{"formula": "C17H11Br2NO2", "sg": "P-1", "xc": "r2SCAN+rVV10", "mean Bader effective charge Q_B of C [e]": 0.17, "mean Bader effective charge Q_B of H [e]": 0.08, "mean Bader effective charge Q_B of O [e]": -1.19, "mean Bader effective charge Q_B of N [e]": -1.31, "mean Bader effective charge Q_B of Br [e]": -0.03}
{"formula": "Co2S3", "sg": "R-3", "xc": "r2SCAN meta-GGA", "mean Bader effective charge Q_B of Co [e]": 0.80, "mean Bader effective charge Q_B of S [e]": -0.54}
{"formula": "RbAu(N3)4", "sg": "C2/c", "xc": "r2SCAN meta-GGA", "mean Bader effective charge Q_B of Rb [e]": 0.91, "mean Bader effective charge Q_B of Au [e]": 0.99, "mean Bader effective charge Q_B of N [e]": -0.16}
{"formula": "Y₂ScCu₃Ga₄", "sg": "P-4m2, no. 115", "xc": "r2SCAN meta-GGA", "mean Bader effective charge Q_B of Y [e]": 1.69, "mean Bader effective charge Q_B of Sc [e]": 1.47, "mean Bader effective charge Q_B of Cu [e]": -0.76, "mean Bader effective charge Q_B of Ga [e]": -0.64}
{"formula": "Nb₅Ir₄Au", "sg": "P4/mmm, no. 123", "xc": "r2SCAN meta-GGA", "mean Bader effective charge Q_B of Nb [e]": 1.17, "mean Bader effective charge Q_B of Ir [e]": -1.23, "mean Bader effective charge Q_B of Au [e]": -0.96}
{"formula": "ordered Hg₀.₅Cd₁.₅AsBr", "sg": "Pmma, no. 51", "xc": "r2SCAN+rVV10", "mean Bader effective charge Q_B of Hg [e]": 0.14, "mean Bader effective charge Q_B of Cd [e]": 0.71, "mean Bader effective charge Q_B of As [e]": -0.52, "mean Bader effective charge Q_B of Br [e]": -0.62}
{"formula": "YAgGa", "sg": "C2/m", "xc": "r2SCAN meta-GGA", "mean Bader effective charge Q_B of Y [e]": 1.69, "mean Bader effective charge Q_B of Ag [e]": -1.01, "mean Bader effective charge Q_B of Ga [e]": -0.68}
{"formula": "GaTi₄N₂S", "sg": "P-6m2, no. 187", "xc": "r2SCAN meta-GGA", "mean Bader effective charge Q_B of Ga [e]": -1.01, "mean Bader effective charge Q_B of Ti [e]": 1.54, "mean Bader effective charge Q_B of N [e]": -1.91, "mean Bader effective charge Q_B of S [e]": -1.34}